binary-encounter-Bethe (BEB) theory on Hartree-Fock orbitals with an ωB97M-V threshold predicts that gaseous AsH2Cl (name: chloroarsine) (remark: not checked against measurements) has a total cross section for ionization by electron impact at 12 eV of 0.290 Å², a total cross section for ionization by electron impact at 15 eV of 1.30 Å², a total cross section for ionization by electron impact at 20 eV of 3.37 Å², a total cross section for ionization by electron impact at 30 eV of 5.88 Å², a total cross section for ionization by electron impact at 50 eV of 7.64 Å² and a total cross section for ionization by electron impact at 70 eV of 7.79 Å².
r2SCAN+rVV10 predicts that tetragonal (P42/nmc) HfO2 with Sn on 6.25% of the cation sites (clamped to the polar phase's (001) plane at -2% biaxial strain, in its own lowest orientation, one quasi-random Hf30Sn2O64 cell) (remark: the tetragonal cell is distorted, and is tetragonal only on average) has a mass density of 10.381 g/cm³ and an effective frequency of the polar lattice vibrations of 245 cm^-1.
PBEsol ΔSCF on r2SCAN+rVV10 geometries gives a surface Ir atom (bonded to 9 Ir, and to B of the adsorbate; 0.1 Å above the adsorbate-free surface's top heavy atom) beside reacted BMe3 (split into C2H6B (on Ir) and CH3 (on Ir)) on clean Ir(111) surface (coverage = 0.98/nm2) (remark: its lab check passed, but had no case like this; other products may be lower) an Ir 4f7/2 binding energy (referenced to the Fermi level, calibrated to one measured line) of 60.38 eV and an iridium 4f7/2 core-electron binding energy shift (ΔCEBE) from the same level in the substrate of -0.43 eV.
HSE06 on r2SCAN geometries gives an O atom (bonded to 1 In and 2 Ga at 1.88 to 2.14 Å) in amorphous In-Ga-Zn oxide (In:Ga:Zn = 4:1:1) (defect-free, quenched sample 4) (remark: such values missed their lab check; a learned potential made the glass) an electric quadrupole coupling constant C_Q of the O-17 nucleus of 4.46 MHz.
HSE06 ΔSCF on r2SCAN+rVV10 geometries predicts that a C atom (bonded to 3 H and C; one of 2 alike) of intact adsorbed acetylacetone (enol) on (1̄11)-oriented monoclinic HfO₂ after surface hydroxylation (2.3 × 10¹⁴ terminal and 2.3 × 10¹⁴ bridging OH groups/cm²) (coverage = 0.76/nm2) (remark: not checked against measurements; at best metastable, as a reacted form is lower; a bond of the surface opens) has a C 1s binding energy shift relative to C bonded to 3 H and C in gas-phase Hacac (1.49 Å from its heavy neighbor) of -1.57 eV.
r2SCAN on HSE06 geometries predicts that Zn on Si's site next to interstitial O in diamond cubic Si (Fd-3m) (charge -1, spin 1/2, about Cs symmetry, nucleus: Si with 4 Si at 2.32 to 2.37 Å, 2.32 Å from the atom with the most spin, mean of 2 alike) (remark: the isotropic part lacks core polarization) has a ²⁹Si isotropic hyperfine coupling constant of -21.9 MHz and an anisotropic ²⁹Si hyperfine constant b (A∥ = a + 2b) of -2.81 MHz.
rev-vdW-DF2//r2SCAN+rVV10 predicts that the reaction O-H* + SiMe3(OMe) → O-SiMe3* + MeOH (first ligand exchange) on α-cristobalite SiO₂(101) surface with a single-silanol density of 4.9 nm⁻² (lateral cell area of 1.63 nm²) (remark: not checked against measurements) has an adsorption energy before reaction, E(adsorbed) − E(separated) of -0.79 eV, an E_rxn (separated products vs. separated reactants) of -0.40 eV, a product-complex energy relative to the separated reactants (products adsorbed, not yet desorbed) of -1.17 eV and a desorption energy E_des (gaseous product) of 0.77 eV.
RPBE predicts that a single W adatom on Cu(100) with 0.25 ML Al substituted into the top layer (remark: the same calculation in r2SCAN+rVV10 missed its lab check on metal adatoms; the adatom is metastable, as it's lower once it enters or rearranges the surface; functionals disagree on its spin; the added element's arrangement is assumed) has an adatom adsorption energy E_ads (gas-phase atom as zero, negative if bound) of -3.152 eV.
CCSD(T)//ωB97X-D3(BJ) predicts that the gas-phase dissociative electron attachment e⁻ + MnMe(CO) → Mn(CO) + CH3⁻ (remark: not checked against measurements; spin-contaminated; a structure keeps a stray imaginary mode; a ligand is only loosely held, with no true bond) has a thermodynamic energy threshold E_thr at 0 K of 1.80 eV.
harmonic transition-state theory on optB88-vdW//rev-vdW-DF2 predicts that dissociation of adsorbed NH₂ into NH* and H* on Si-terminated NiSi₂(111) (remark: the same calculation in rev-vdW-DF2 missed its lab check on barriers) has a 200 °C forward rate constant, log10(k/s⁻¹) of -3.8, a 300 °C forward rate constant, log10(k/s⁻¹) of -1.1, a 400 °C forward rate constant, log10(k/s⁻¹) of 0.9 and a log10 of the reverse rate constant in s⁻¹ at 300 °C, per site at unit coverages of 6.3.
ωB97M-V//ωB97X-D3(BJ) gives NH₂⁻ formation from Ta(NH₂)₅ by gas-phase DEA with loss of neutral Ta(NH₂)₄ (remark: not checked against measurements) a thermodynamic energy threshold E_thr at 0 K of 2.87 eV.
ωB97M-V//ωB97X-D3(BJ) predicts that the gas-phase ion-pair formation e⁻ + EtC≡CEt → CH3CHCCCH2CH3⁺ + H⁻ + e⁻ (parent molecule: 3-hexyne) (remark: not checked against measurements) has a thermodynamic energy threshold E_thr at 0 K of 10.01 eV.
ωB97M-V//ωB97X-D3(BJ) predicts that the Cl-loss channel forming RuCl(CO)⁻ in DEA to gaseous RuCl₂(CO) (remark: not checked against measurements) has a thermodynamic energy threshold E_thr at 0 K of 0.98 eV.
r2SCAN-D4//ωB97X-D3(BJ) gives the gas-phase dissociation Ag(CNMe) → Ag + CNMe (CNMe: methyl isocyanide) (remark: not checked against measurements) a bond dissociation energy D_0 of 0.46 eV.
r²SCAN gives a Zn atom (bonded to 3 O; 3.60 Å from the defect) at an O vacancy holding one H (charge -1; as H on metal; the missing O was bonded to 2 In and 1 Zn; nearest metals In at 1.4 Å, In at 2.4 Å, Zn at 2.6 Å, Ga at 3.1 Å and In at 3.7 Å) in low-density amorphous structure of InGaZnO₄ at 4.75 grams per cubic centimetre (remark: such values missed their lab check; a learned potential made the glass; metals trap two of the electrons, and in HSE06 such forms are almost never as stable as charge +1) a QCC C_Q for Zn-67 of 46.9 MHz and an asymmetry ηQ of the quadrupole coupling tensor of 0.71.
RPBE//rev-vdW-DF2 gives the reaction CNH* → NH* + C* on Si-terminated ZrSi2(021) (axes c < a < b) (remark: not checked against measurements) a reaction energy for separately adsorbed reactants and products of -1.42 eV.
RPBE predicts that a carbon-on-silicon substitution (C(Si)) in rhodium silicide (Pnma) (remark: not checked against measurements) has an E_f − E_f,min for C sites, Rh-rich limit bounded by zero native defect formation energy of 0.00 eV, an E_f − E_f,min for C sites, Si-rich limit bounded by zero native defect formation energy of 2.41 eV and a relative formation energy of C (most stable site = 0) at chemical potentials midway between the two limits of 0.03 eV.
rev-vdW-DF2 predicts that an adlayer of CH3 on Al/Ir-terminated IrAl(110) (1.02 nm² cell) (remark: not checked against measurements) has an average E_ads at 1.0 adsorbates/nm², negative for exothermic adsorption of -2.04 eV, an average E_ads at 3.9 adsorbates/nm², negative for exothermic adsorption of -2.08 eV, an average E_ads at 5.9 adsorbates/nm², negative for exothermic adsorption of -2.07 eV, an average E_ads at 6.8 adsorbates/nm², negative for exothermic adsorption of -2.07 eV, an average E_ads at 7.8 adsorbates/nm², negative for exothermic adsorption of -2.05 eV and an average E_ads at 8.8 adsorbates/nm², negative for exothermic adsorption of -1.93 eV.
HSE06 on r2SCAN geometries predicts that an In atom (bonded to 6 O at 2.08 to 2.34 Å) in a-In–Ga–Zn–O with cation ratio In:Ga:Zn = 4:2:3 (undefected host, quenched structure no. 4) (remark: such values missed their lab check, which had only other elements; a learned potential made the glass; the sign means little, as η is near 1) has a nuclear quadrupole interaction constant C_Q(¹¹⁵In) of 211 MHz.
r2SCAN+rVV10 predicts that single Ir atom on suspended graphene with one C vacancy and N substituted at all 3 rim sites (adatom at its binding site) has a q_Bader(Ir) of 0.53 e and a closest Ir–N distance of 1.94 angstrom.
rev-vdW-DF2 predicts that the dissociation of adsorbed cyclo[C(CH₂CH₃)(SiH)CHCHCHCH] into adsorbed EtCp and SiH on the Ni/Si-terminated (111) surface of NiSi has a C-Si bond length in the transition state (breaking bond) of 2.72 angstrom, a TS imaginary mode frequency with a frozen slab (absolute value) of 109 cm^-1, a q_Bader(ads) at the TS of -0.80 e and a zero-point energy correction to the forward activation energy of -0.05 eV.
optB88-vdW//rev-vdW-DF2 gives an adlayer of PtCp on Pt(111) (lateral cell area: 1.29 nm²) (remark: not checked against measurements; lies above a mixture of thinner and denser layers in rev-vdW-DF2) an E_f per adsorbate at 1.6 nm⁻² (average, referenced to Pt(s), CH₄(g) and H₂(g)) of 5.16 eV, an E_f per adsorbate at 2.3 nm⁻² (average, referenced to Pt(s), CH₄(g) and H₂(g)) of 5.15 eV and an E_f per adsorbate at 3.9 nm⁻² (average, referenced to Pt(s), CH₄(g) and H₂(g)) of 5.55 eV.
ωB97X-D3(BJ) predicts that the gas-phase protolysis WOF4 + N2H4 → WO(NH2NH)F3 + HF has a molar activation entropy from infinitely separated reactants along the singlet reaction path at 1 bar and 298 K of -177.5 J/(mol K) and a change in zero-point energy on going from the free reactants to the singlet transition state of -1.8 kJ mol⁻¹.
PBE0-D3(BJ) predicts that gaseous AsH2(OtBu) has an As-H bond length (central atom to ligand) of 1.532 angstrom, an As-O bond length (central atom to ligand) of 1.782 angstrom, a q(As) of the central atom, IAO of 0.51 e and a QTAIM charge on the central As of 1.18 e.